cleavage of the Si–Si bond in the Si cluster model SiH₂(SiH₃)-SiH₃ by HCl in water, 1 M pre-complexed etchant, +3 explicit H2O, direct reaction, no adduct formed
functional: LC-ωPBE-D3(BJ)/SMD//B3LYP-D4
remark: this method missed its lab check
Gibbs free energy barrier at 25 °C (largest rise from the reactants or any preceding minimum): 135.0 kJ/mol
log10 of the pseudo-first-order Eyring rate constant per bond in s⁻¹ at 25 °C and 1 mol/L preassociated etchant: -10.9

aqueous cleavage of the Si-Cl bond of Si(OSiH3)3-Cl (a cluster model of SiO2 with leftover Cl) by F⁻, associative pathway, 3 additional explicit waters, etchant concentration 1 mol/L
functional: ωB97M-V/C-PCM//B3LYP-D4
remark: this method missed its lab check; rough, as its top isn't a saddle
Gibbs free energy barrier at 25 °C (largest rise from the reactants or any preceding minimum): 49.6 kJ/mol
log10 of the per-bond transition state theory rate in s⁻¹ at 25 °C in 1 M etchant: 4.1

the aqueous cleavage of the Sn-O bond of Sn(OH)3-OSn(OH)3 (a cluster model of SnO2) by OH⁻, 3 further explicit waters, etchant at 1 mol/L, hydrolysis
functional: ωB97M-V/C-PCM//B3LYP-D4
remark: this method missed its lab check; the metal has fewer neighbors than in many solids, so may react far more easily than its film; the metal may hold too few waters; ωB97M-V's barriers on metals are below measured ones; forms with a further bridge, which can be much lower, were left out
Gibbs free energy barrier at 25 °C (largest rise from the reactants or any preceding minimum): 44.4 kJ/mol
log10 of the per-bond transition state theory rate in s⁻¹ at 25 °C in 1 M etchant: 5.0

the aqueous cleavage of the Si-Si bond of Si(SiH3)(OH)2-SiH3 (a cluster model of silicon) by H2F3⁻, 3 further explicit waters, etchant at 1 mol/L, an alternative to the lowest path found, associative path
functional: PBE0-D3(BJ)/SMD//B3LYP-D4
remark: this method missed its lab check
Gibbs free energy barrier at 25 °C (largest rise from the reactants or any preceding minimum): 61.5 kJ/mol

H₃O⁺-assisted hydrolytic Si–C bond rupture in aqueous medium (Si(OH)₃-C(SiH₃)₃ cluster for SiC or SiCO), associative pathway, 3 additional explicit waters, etchant concentration 1 mol/L
functional: ωB97M-V/C-PCM//B3LYP-D4
remark: this method missed its lab check; probably too high, as the hydronium must stay beside the bond
Gibbs free energy barrier at 25 °C (largest rise from the reactants or any preceding minimum): 197.2 kJ/mol
log10 of the per-bond transition state theory rate in s⁻¹ at 25 °C in 1 M etchant: -21.8

hydrolytic cleavage of the silicon–carbon bond in Si(OH)₃-CH₂CH₂SiH₃ (a molecular model for SiC or SiCO) by liquid water, adduct-free direct route in pure H₂O, 3 explicit waters in addition to the reactants
functional: PBE0-D3(BJ)/SMD//B3LYP-D4
remark: this method missed its lab check
Gibbs free energy barrier at 25 °C (largest rise from the reactants or any preceding minimum): 197.2 kJ/mol
log10 of the Eyring rate constant per bond (s⁻¹) in pure water at 25 °C: -21.8

the aqueous cleavage of the Ge-Si bond of Ge(SiH3)(OH)2-SiH3 (a cluster model of SiGe) by HF2⁻, no further explicit waters, etchant at 1 mol/L, associative path
functional: DLPNO-CCSD(T)/CBS//B3LYP-D4 plus ωB97M-V/SMD solvation
remark: this method missed its lab check; with so few waters the separated reactants lie too high, so the etchant seems too reactive; ωB97M-V's barriers for Ge and SiGe are far above those from measured etch rates
Gibbs free energy barrier at 25 °C (largest rise from the reactants or any preceding minimum): 122.6 kJ/mol
log10 of the per-bond transition state theory rate in s⁻¹ at 25 °C in 1 M etchant: -8.7

aqueous Si-O scission with HCl as the etching species (Si(OSiH₃)F₂-OSiH₃ cluster for SiO₂), 3 further explicit waters, etchant at 1 mol/L, its parts already together, a second alternative to the lowest path found, associative path
functional: ωB97M-V/SMD//B3LYP-D4
remark: this method missed its lab check
Gibbs free energy barrier at 25 °C (largest rise from the reactants or any preceding minimum): 96.9 kJ/mol

the aqueous cleavage of the Ge-Si bond of Ge(OSiH3)3-SiH3 (a cluster model of SiGe under its native oxide) by HF, 3 further explicit waters, etchant at 1 mol/L, direct path with no adduct
functional: r2SCAN-D4/SMD//B3LYP-D4
remark: this method missed its lab check; ωB97M-V's barriers for Ge and SiGe are far above those from measured etch rates
Gibbs free energy barrier at 25 °C (largest rise from the reactants or any preceding minimum): 168.1 kJ/mol
log10 of the per-bond transition state theory rate in s⁻¹ at 25 °C in 1 M etchant: -16.7

aqueous-phase Ge–O hydrolysis of Ge(OH)₂F-OSiH₃, a cluster mimicking the oxide on SiGe, with H₃O⁺ as the acid, associative pathway, 3 additional explicit waters, etchant concentration 1 mol/L
functional: ωB97M-V/SMD//B3LYP-D4
remark: this method missed its lab check; probably too high, as the hydronium must stay beside the bond
Gibbs free energy barrier at 25 °C (largest rise from the reactants or any preceding minimum): 52.5 kJ/mol
log10 of the per-bond transition state theory rate in s⁻¹ at 25 °C in 1 M etchant: 3.6
log_10 of the per-bond second-order Eyring rate constant (M⁻¹ s⁻¹) at 25 °C in the dilute limit: 3.6

the aqueous cleavage of the Si-N bond of Si(NH2)3-NHBH2 (a cluster model of SiBN) by water, 3 further explicit waters, in pure water, associative path
functional: PBE0-D3(BJ)/SMD//B3LYP-D4
remark: this method missed its lab check; probably overstates the barrier, as another protonated group would leave first; ωB97M-V's Si-N barriers are far below those from measured etch rates
Gibbs free energy barrier at 25 °C (largest rise from the reactants or any preceding minimum, including off-path minima): 97.1 kJ/mol
log10 of the Eyring rate constant per bond (s⁻¹) in pure water at 25 °C: -4.2

Si–Cl bond cleavage in Si(OH)₃-Cl via acid hydrolysis with H₃O⁺ in water, associative pathway, 3 additional explicit waters, etchant concentration 1 mol/L
functional: PBE0-D3(BJ)/SMD//B3LYP-D4
remark: this method missed its lab check; probably too high, as the hydronium must stay beside the bond
Gibbs free energy barrier at 25 °C (largest rise from the reactants or any preceding minimum): 67.0 kJ/mol
log10 of the per-bond transition state theory rate in s⁻¹ at 25 °C in 1 M etchant: 1.0

the aqueous cleavage of the Si-O bond of Si(OSiH3)F2-OSiH3 (a cluster model of SiO2) by HF, 1 further explicit water, etchant at 1 mol/L, associative path
functional: ωB97M-V/C-PCM//B3LYP-D4
remark: this method missed its lab check
Gibbs free energy barrier at 25 °C (largest rise from the reactants or any preceding minimum): 63.9 kJ/mol
log10 of the per-bond transition state theory rate in s⁻¹ at 25 °C in 1 M etchant: 1.6

aqueous cleavage of the Si-O bond of Si(OH)3-OH by NH2OH (by its O), 3 additional explicit H₂O, etchant at 1 mol L⁻¹, alternative pathway (associative) rather than the lowest found
functional: PBE0-D3(BJ)/SMD//B3LYP-D4
remark: this method missed its lab check; a structure keeps a stray imaginary mode
Gibbs free energy barrier at 25 °C (largest rise from the reactants or any preceding minimum): 73.4 kJ/mol

oxidation of the Ge–H bond in the germanium cluster model Ge(GeH₃)₂F-H by HO₂⁻ in water, microsolvated by 3 additional H2O, c(etchant) = 1 mol/L, oxidation in multiple steps
functional: LC-ωPBE-D3(BJ)/SMD//B3LYP-D4
remark: this method missed its lab check; ωB97M-V's barriers for Ge and SiGe are far above those from measured etch rates
Gibbs free energy barrier at 25 °C (largest rise from the reactants or any preceding minimum): 142.2 kJ/mol
log10 of the per-bond transition state theory rate in s⁻¹ at 25 °C in 1 M etchant: -12.1

cleavage of the Ge–O bond by aqueous OH⁻ in the GeCl(OH)₂-OGeH₃ cluster model of GeO₂, associative pathway, 3 additional explicit waters, etchant concentration 1 mol/L
functional: ωB97M-V/SMD//B3LYP-D4
remark: this method missed its lab check
Gibbs free energy barrier at 25 °C (largest rise from the reactants or any preceding minimum): 60.6 kJ/mol
log10 of the per-bond transition state theory rate in s⁻¹ at 25 °C in 1 M etchant: 2.2